First-principles data

| Compound | Case | Method | WF [eV] |
|---|---|---|---|
| Ni | (0001) film, about 10 Å thick, with Co for the outermost Ni | vdW-DF2 | 4.96 |